At the SCAN level, PbLaSn2GeP3S12 in P1 shows a mass per unit volume of 3.93 g cm⁻³.
At the r²SCAN level, VMnFe5Co in C2/m shows a heat of formation of -0.08 eV atom⁻¹.
At the r²SCAN level, Zn3InP3 in P42/nmc shows a magnetization M of 0.00 μB/atom.
At the r²SCAN level, MgPtO3 in R-3 (temperature: 300) shows a largest principal value of the r2SCAN BTE lattice thermal conductivity tensor at 300 K of 24.90 W/m·K, an average LTC at 300 K excluding isotope scattering, from r2SCAN Boltzmann transport calculations of 21.41 W/m·K, a proportion of heat-carrying phonon scattering due to four-phonon interactions in an r2SCAN BTE calculation at 300 K of 4.0 %, a phonon mean free path at which the normalized cumulative κL reaches 0.5 (BTE with r2SCAN, T = 300 K) of 74.5 nm, a lattice contribution to the thermal conductivity along a at 300 K (Boltzmann transport, r2SCAN functional) of 24.90 W/m·K and a κ_lat,b (300 K, BTE, r2SCAN) of 24.90 W/m·K.
According to r²SCAN, Y3Cu3O8 in P21 has a modulus of rigidity of 57 GPa and an E of 149 GPa.
At the r²SCAN level, the (110) lutetium pyrogermanate surface in C2/m shows a valence band maximum below the vacuum level of 7.09 eV.
According to HSE06, Be5Si2N6 in Pmm2 (temperature: 300) has a largest eigenvalue of the κl tensor at 300 K (HSE06 + BTE) of 131.02 W/m·K, a Tr(κL)/3 of the isotope-pure crystal at 300 K from the phonon Boltzmann equation with HSE06 of 96.84 W/m·K, a relative contribution of four-phonon processes to the scattering of heat-carrying modes at 300 K, from the Boltzmann transport equation with HSE06 of 2.7 %, a phonon mean free path at which the normalized cumulative κL reaches 0.5 (BTE with HSE06, T = 300 K) of 105.1 nm, an aa component of the lattice thermal conductivity tensor at 300 K (phonon Boltzmann equation, DFT-HSE06) of 84.59 W/m·K and a κL along b at 300 K (BTE, HSE06) of 131.02 W/m·K.
At the r²SCAN level, BaFe2OS2 in Pmmn shows a magnetization M of 0.00 μB/atom.
At the r²SCAN+rVV10 level, Hg2ZnIn6P7S2 in Imm2 shows a heat of formation of -0.30 eV atom⁻¹.
At the r²SCAN level, CsBaSb in P63/mmc shows an incompressibility of 23 GPa.
At the r²SCAN, from the Fermi surface level, cubic perovskite potassium bismuthate shows a mean plasma frequency of 2.52 eV.
According to Boltzmann equation in r²SCAN+rVV10, with Te's mass set to 32.1, SiTeS in I212121 (temperature: 300, mass of: Te, mass: 32.1) has a wave-like tunneling fraction of the lattice thermal conductivity at 300 K from the Boltzmann transport equation in r2SCAN with the mass of one element altered of 1.19 %, a Γ_4ph/Γ_total of heat-carrying phonons at 300 K (r2SCAN, BTE, mass of one element changed) of 18.3 %, a mean free path above which phonons carry half of the heat at 300 K (Boltzmann transport equation, r²SCAN, altered mass for one element) of 28.2 nm, an a-axis lattice thermal conductivity κ_lat at 300 K with mass substitution on one element (r2SCAN, phonon BTE) of 5.22 W/m·K, a κL along b at 300 K (r2SCAN, phonon BTE, modified mass for one element) of 6.35 W/m·K and a phonon thermal conductivity in the c direction at 300 K from the BTE with r2SCAN force constants and one element assigned a different mass of 7.17 W/m·K.
According to Boltzmann equation in r²SCAN+rVV10, with Hg's mass set to 65.4, HgZn3Se4 in P-43m (temperature: 300, grain: 50, mass of: Hg, mass: 65.4) has a κl,avg (T = 300 K, grain size 50 nm, BTE/r2SCAN, mass of one species altered) of 2.49 W/m·K.
At the the bands' velocities (r²SCAN, with PBEsol's spin-orbit correction) level, La3ThP4 in Pm-3m (spin-orbit: if heavy) shows a r2SCAN plasma frequency of 3.26 eV.
At the r²SCAN level, Li2Al4NbVN8 in P21 shows a mass per unit volume of 3.55 g cm⁻³, a signed distance to the hull of all other phases (positive above) of 38 meV per atom and an energy of cohesion of 5.50 eV atom⁻¹.
At the Boltzmann equation in r²SCAN+U level, CuAuO2 in P21/c (temperature: 300) shows an average lattice thermal conductivity at 300 K from the Boltzmann transport equation with r2SCAN+U of 11.55 W/m·K, a smallest principal value of the lattice thermal conductivity tensor at 300 K from the Boltzmann transport equation with r²SCAN+U of 9.34 W/m·K, a κ_lat anisotropy ratio (max/min) at 300 K from BTE calculations using r2SCAN with a Hubbard U correction of 1.60, a mean relative phonon linewidth at 300 K (BTE, r2SCAN+U) of 0.97 % and a wave-like tunneling fraction of the lattice thermal conductivity at 300 K from the Boltzmann transport equation with r2SCAN+U of 1.33 %.